When an O vacancy with added N near the interface of amorphous SiO2 on amorphous InGaZnO4 (model 2) (2.3 Å into the amorphous InGaZnO4 from interface 1) is calculated with TASK (remark: one site in one model; shallow levels aren't counted; the defect moves or rebonds away from this site; includes a wider rearrangement of the stack; a more oxidized form may be more stable), the thermodynamically stable charge state with EF at the valence band maximum of amorphous InGaZnO4 is 5 e.

We ran HSE06-D3(BJ)//r2SCAN+rVV10 on the etch step (*N)2Si(OH)2 + H2O(g) + H2O(g) → (*N)Si(OH)3 + *NH + H2O(g) (H2O breaking the Si-N back bond, with a second H2O as the proton's relay; once the site has reacted with 1 H2O; the site also has a dative bond to *NH2) on β-Si3N4(0001) with 6.0 OH and 6.0 NH per nm² (1.50 nm² cell) (remark: not checked against measurements; a better way to the gas may need less; includes the relief of any strain from the step before; the surface is metastable, as it has a lower form) and found that its E_des of the gaseous product is 0.43 eV.

We ran rev-vdW-DF2 on adsorbed Ni(CO)4 on NiAl(110) (mixed Al/Ni termination, CH3CH(CH2)CH3 precoverage 2.1 nm⁻²) (A = 0.94 nm²) (remark: this method missed its lab check on clean surfaces; an adsorbed state may be short-lived) and found that its adsorption energy E_ads (negative = bound) is -1.57 eV and its ΔE_ads relative to the clean surface (positive = weaker adsorption) is 0.16 eV.

When gaseous RhCl2 (name: rhodium dichloride) is calculated with binary-encounter-Bethe (BEB) theory on G0W0 levels//ωB97X-D3(BJ) (remark: not checked against measurements), the total electron-impact ionization cross section at 100 eV is 12.1 Å², the total electron-impact ionization cross section at 200 eV is 9.62 Å², the total electron-impact ionization cross section at 500 eV is 5.68 Å² and the total electron-impact ionization cross section at 1000 eV is 3.45 Å².

When an O atom (bonded to 3 In and 2 Zn; to 3 In and 1 Zn without the defect; 3.08 Å from the defect) at interstitial H (charge -1; as a hydroxyl; nearest metals In at 2.6 Å, Zn at 2.7 Å, In at 2.7 Å, Zn at 2.9 Å and Zn at 2.9 Å) in amorphous In-Zn oxide (In:Zn = 1:3) is calculated with r2SCAN (remark: such values missed their lab check; a learned potential made the glass; it may ionize in a larger cell; metals trap two of the electrons, and in HSE06 such forms are almost never as stable as charge +1; includes a lasting rearrangement of the glass; the sign means little, as η is near 1), the ¹⁷O quadrupole coupling C_Q (eQV_zz/h) is -1.40 MHz and the EFG tensor asymmetry is 0.96.

We ran HSE06 on a Si dangling-bond site (neighbours: two O, one Ge) near the SiO2-on-Ge(001) interface (distance from interface 2 into the amorphous SiO2: 1.1 Å) (remark: one site in one model; one charge is only metastable; a nearby site is lower; a lower state of another sort isn't counted; this method missed its lab check) and found that its Ec − E(+1/0), Ge is -0.55 eV, its ε(+1/0) − E_VBM, a-SiO2 is 4.95 eV, its separation between the amorphous SiO2 conduction-band edge and the +1/0 trap level, EC − Et is 2.52 eV and its Ec − E(0/-1), Ge is -0.26 eV.

When Sn(NMe2)4 adsorbed on aminated monoclinic HfO2(001), with 3.8 bridging NH2 and 3.8 bridging OH per nm² (coverage 0.95 per nm², intact) is calculated with r2SCAN+rVV10 (remark: not checked against measurements; the surface is metastable, as it has a lower form; at best metastable, as a reacted form is lower in r2SCAN+rVV10), the adsorption energy (negative if bound) is -1.30 eV.

We ran transition-state theory with Eckart tunneling on PBE0-D3(BJ)//ωB97X-D3(BJ) on the (EtCp)Rh(CO)2 + N2H4 gas-phase protolysis to Rh(NH2NH)(CO)2 + EtCpH (EtCpH: 1-ethylcyclopentadiene) (remark: the same calculation in ωB97M-V missed its lab check on rates) and found that its base-10 logarithm of the limiting high-pressure rate constant k∞ in cm³ molecule⁻¹ s⁻¹ at 100 °C is -30.0, its base-10 logarithm of the limiting high-pressure rate constant k∞ in cm³ molecule⁻¹ s⁻¹ at 200 °C is -26.8, its base-10 logarithm of the limiting high-pressure rate constant k∞ in cm³ molecule⁻¹ s⁻¹ at 300 °C is -24.6 and its base-10 logarithm of the limiting high-pressure rate constant k∞ in cm³ molecule⁻¹ s⁻¹ at 400 °C is -23.1.

When the reaction MoCp2Cl2* → Mo(cyclo[CCHCHCHCH])CpCl2* + H* on Mo(110) precovered with 5.7 CH3 per nm² (A = 1.75 nm²) is calculated with r2SCAN+rVV10//rev-vdW-DF2 (remark: the same calculation in rev-vdW-DF2 missed its lab check on clean surfaces' barriers; any barrier to entering the layer is left out), the transition-state energy referenced to the vapor-phase reactant is -1.15 eV.

When the reaction CH(CH3)2* → H* + C3H6(g) (β-hydride elimination; the group's β H atom goes to a surface Ge atom that is two bonds from its site) at the two atoms of one dimer (Ge-CH(CH3)2 and Ge-H) on Ge(001)-(2×1), bare except at the reaction site (surface supercell of 2.56 nm²) is calculated with r2SCAN+rVV10 (remark: not checked against measurements), the overall reaction energy, products separated is 1.91 eV, the E_rxn, adsorbed final state, no desorption is 1.04 eV and the energy required to desorb the gaseous product is 0.87 eV.

We ran transition-state theory with Eckart tunneling on PBE0-D3(BJ)//ωB97X-D3(BJ) on the oxidative addition reaction MoBr4 + CH3OH → MoH(CH3O)Br4 in the gas phase (remark: the same calculation in ωB97M-V missed its lab check on rates; spin-contaminated; needs a change of spin, so may be far slower; may be far slower at low pressure) and found that its log10 of the high-pressure-limit rate constant (cm³ molecule⁻¹ s⁻¹) for the singlet pathway at 100 °C is -40.5, its log10 of the high-pressure-limit rate constant (cm³ molecule⁻¹ s⁻¹) for the singlet pathway at 200 °C is -34.9, its log10 of the high-pressure-limit rate constant (cm³ molecule⁻¹ s⁻¹) for the singlet pathway at 300 °C is -31.2 and its log10 of the high-pressure-limit rate constant (cm³ molecule⁻¹ s⁻¹) for the singlet pathway at 400 °C is -28.5.

When the reaction TiCpCl3* + H* → TiCpCl2* + HCl* on Si-terminated TiSi(210) (axes b < c < a) is calculated with harmonic transition-state theory on optB88-vdW//rev-vdW-DF2 (remark: the same calculation in rev-vdW-DF2 missed its lab check on barriers; only an estimate, as no saddle converged), the log10 of the forward rate coefficient in s⁻¹ per surface site at 200 °C, for unit coverages of the reactants is -3.5, the log10 of the forward rate coefficient in s⁻¹ per surface site at 300 °C, for unit coverages of the reactants is -0.3, the log10 of the forward rate coefficient in s⁻¹ per surface site at 400 °C, for unit coverages of the reactants is 1.9 and the log10 of the reverse rate coefficient in s⁻¹ per surface site at 300 °C, for unit coverages of the reacting species is 6.0.

When a Zn atom (bonded to 4 O at 1.91 to 1.98 Å) in amorphous In-Zn oxide (In:Zn = 2:1) (defect-free, quenched sample 4) is calculated with HSE06 on r2SCAN geometries (remark: such values missed their lab check; a learned potential made the glass), the ⁶⁷Zn quadrupole coupling constant (C_Q) is -12.8 MHz.

When silicon replacing oxygen (Si_O) in bixbyite In2O3 (1E20 defects/cm3 of charge +4, Si shifted off its lattice site (interstitial-like, adjacent vacancy), no phonon scattering by carriers, single-mode RTA, 300 K) is calculated with HSE06 (partly with r2SCAN force constants) + T-matrix and Boltzmann transport (remark: the same calculation in r2SCAN missed its lab check on dopants that give free carriers; the defect's scattering is probably a little low), the phonon frequency at 50% cumulative lattice thermal conductivity is 1.2 THz and the phonon MFP at 50% thermal conductivity accumulation is 96 nm.

When an O atom (bonded to 3 In and 1 Ga; 3.02 Å from the defect) at an O vacancy (charge +2; the missing O was bonded to 2 In and 1 Ga; nearest metals In at 1.9 Å, In at 2.3 Å, Ga at 2.6 Å, Ga at 3.1 Å and In at 3.2 Å) in amorphous In-Ga oxide (In:Ga = 1:1) is calculated with LAK on r2SCAN geometries (remark: such values missed their lab check; a learned potential made the glass), the ¹⁷O quadrupole coupling C_Q (eQV_zz/h) is 2.76 MHz.

When an In atom (with a share of the trapped electrons; neighbours O at 2.12, 2.14 and 2.16 Å; nearest metal Ga at 2.74 Å; 1.78 Å from the defect) at an O vacancy (charge 0; the missing O was bonded to 2 In and 1 Ga; nearest metals In at 1.8 Å, Ga at 1.8 Å, In at 2.5 Å, Ga at 3.6 Å and Ga at 3.6 Å) in amorphous In-Ga mixed oxide with a molar In-to-Ga ratio of 1:2 is calculated with HSE06 ΔSCF on r2SCAN geometries (remark: not checked against measurements; a learned potential made the glass), the core-electron binding energy shift ΔCEBE of In 3d from the In mean in the defect-free film is 0.02 eV.

When diffusion of the Mo vacancy along the coincidence interface of tetragonal MoSi2(110) with N-terminated TiN(111) (periodic interface cell with 4:9 surface cells, 0.1° between the lattices, TiN strain 0.9% × 0.6%) is calculated with RPBE (remark: the same calculation in r2SCAN missed its lab check; an idealized interface; not relaxed in its magnetic state), the energy change on moving the defect from bulk MoSi2 to the boundary (negative if energetically favourable) is -2.78 eV.

When Al(CH3)2ClI* → Al(CH3)2Cl* + I* on D0₂₃-ZrAl3(110), Al-terminated is calculated with optB88-vdW//rev-vdW-DF2 (remark: this method puts whole depositions too far uphill), the energy of reaction with all species adsorbed separately is -0.44 eV.

We ran RPBE//rev-vdW-DF2 on SiH3CH3 adsorbed on Si-terminated PtSi(011) (axes b < a < c) precovered with 3.8 CH2CHCH2 per nm² (A = 1.58 nm²) (remark: the same calculation in rev-vdW-DF2 missed its lab check on clean surfaces) and found that its adsorption energy E_ads (negative = bound) is 0.26 eV and its ΔE_ads relative to the clean surface (positive = weaker adsorption) is 0.09 eV.

When an F atom (bonded to Si of the surface) of reacted SiF4 (split into F3Si (on Ge) and F (on Si)) on clean p(2×2)-reconstructed Si0.5Ge0.5(100) surface with asymmetric dimers (surface concentration Γ = 0.82 nm⁻²) is calculated with r2SCAN on r2SCAN+rVV10 geometries (remark: one random arrangement of the alloy; other products may be lower), the atoms-in-molecules (AIM) charge on F in the ground state is -0.86 e, the Bader charge on core-ionised F, counting the hole's positive charge is -0.06 e and the increase in the adsorbate's Bader electron population with the core hole (an overestimate of the charge transfer) is 0.12.

When CHCHCCHC adsorbed on Si-terminated HfSi(210) (axes b < c < a) is calculated with r2SCAN+rVV10//rev-vdW-DF2 (remark: the same calculation in rev-vdW-DF2 missed its lab check), the reaction energy of formation from gaseous CH4 and gaseous H2 is 6.22 eV.

When the aqueous [Ge(C7H5O3)(OH)3(H2O)] complex (trigonal bipyramidal, singlet, ligand bound by 1 carboxyl O, protonated at phenolic O; ligand, in any protonation state: salicylate) is calculated with ωB97M-V/SMD//B3LYP-D4 with 12 explicit outer waters, the total IAO charge of the explicit outer hydration shell is 0.11 e.

We ran optB88-vdW//rev-vdW-DF2 on N2O adsorbed on Ir(111) precovered with 1.9 (Cp) per nm² (1.61 nm² cell) (remark: the same calculation in rev-vdW-DF2 missed its lab check on clean surfaces; the layer rearranges into a lower form than its reference; the clean surface's cell may differ in width) and found that its ΔE_ads relative to the clean surface (positive = weaker adsorption) is -0.31 eV.

We ran transition-state theory on r2SCAN+rVV10 on a single gold atom on the (100) face of tantalum (remark: this method missed its lab check on barriers) and found that its surface-diffusion hop rate per path, lowest-barrier direction, 25 °C is 60 s⁻¹, its surface-diffusion hop rate per path, lowest-barrier direction, 100 °C is 7200 s⁻¹, its surface-diffusion hop rate per path, lowest-barrier direction, 250 °C is 1.7e+06 s⁻¹ and its surface-diffusion hop rate per path, lowest-barrier direction, 400 °C is 3.5e+07 s⁻¹.

When the reaction Rh(MeCp)(chd)* → Rh(cyclo[CH2CHCHCHCHCH])(MeCp)* + H* on Rh(111) precovered with 10.2 H per nm² (1.57 nm² cell, chd: 1,3-cyclohexadiene) is calculated with RPBE//rev-vdW-DF2 (remark: any barrier to entering the layer is left out), the transition-state energy referenced to the vapor-phase reactant is 1.32 eV.

We ran r2SCAN on HSE06 geometries on Cd on Ge's site in rutile GeO2 (space group P42/mnm) (charge 0, spin 1, about D2h symmetry, nucleus: Ge with 6 O at 1.87 to 1.89 Å, 3.46 Å from the atom with the most spin, mean of 4 alike) and found that its ⁷³Ge quadrupolar coupling constant is 12.6 MHz and its spin-up minus spin-down electron count in the atom's Voronoi cell is -0.002 electrons.

When cleavage on the (001) plane of C1 Mo2 (space group Pbcn, no. 60) (ζ-Fe2N type, a < c < b, in-plane cut sharing one layer's atoms between the two slabs, C/C terminations) is calculated with r2SCAN (remark: not checked against measurements), the relaxed work of separation W_sep in the 1×1 surface cell (both surfaces combined) is 6.56 J/m2.

When gaseous V(SiMe3)Cl3 (name: trichloro(trimethylsilyl)vanadium) is calculated with G0W0@ωB97X-D3(BJ)//ωB97X-D3(BJ) (remark: not checked against measurements), the BE of occupied level 1 (levels counted from the highest, degeneracies grouped) is 8.9 eV, the BE of occupied level 2 (levels counted from the highest, degeneracies grouped) is 8.9 eV, the BE of occupied level 3 (levels counted from the highest, degeneracies grouped) is 9.3 eV, the BE of occupied level 4 (levels counted from the highest, degeneracies grouped) is 11.4 eV, the BE of occupied level 5 (levels counted from the highest, degeneracies grouped) is 11.4 eV and the BE of occupied level 6 (levels counted from the highest, degeneracies grouped) is 11.9 eV.

When the nitrogen–gallium complex (N_As–Ga_As) in zinc-blende GaAs (charge -1, spin 1/2, about C1 symmetry, nucleus: As with 4 Ga at 2.44 to 2.59 Å, 3.81 Å from the atom with the most spin) is calculated with PBEsol on HSE06 geometries (remark: the isotropic part lacks core polarization; in a test radical the isotropic part was over 25% off the all-electron value), the isotropic hyperfine coupling to arsenic-75 is 53.3 MHz and the b(⁷⁵As) (anisotropic hf term, A∥ = a + 2b) is 14.9 MHz.

We ran PBEsol on r2SCAN+rVV10 geometries on a free-standing (111) slab of polar orthorhombic (Pca21) ZrO2 with 6 cation layers (polar along c, 1×2 in-plane supercell, 2 ion pairs adsorbed (OH⁻ on the positive side, H⁺ on the negative side), 2 substitutional aluminum on zirconium sites and 1 oxygen vacancy per 92 Å² supercell, dopants in the cation plane nearest the positive polar surface) (remark: the same calculation in r2SCAN+rVV10 missed its lab check; includes a lasting rearrangement of the host) and found that its dopant segregation energy referenced to the central layers of the film (negative values favour segregation) is -1.224 eV per Al.

We ran RPBE on rescaled r2SCAN geometries on Cl migration by the interstitial mechanism in Ti (space group P63/mmc) (remark: not checked against measurements) and found that its migration energy Em within the (001) plane excluding ZPE is 1.15 eV and its activation energy for migration in the (001) plane including r2SCAN zero-point energy is 1.13 eV.

We ran r2SCAN + transition-state theory with r2SCAN vibrations on the Mo vacancy on Mo/Si-terminated C11b MoSi2(110) (ideal cut) (remark: this method missed its lab check on pure metals' adatoms; a lower path may exist; uses lower magnetic states in which it wasn't relaxed; this ideal face wouldn't be stable in equilibrium) and found that its log10 of the defect diffusivity perpendicular to [-110] in cm²/s at 300 °C is -22.9.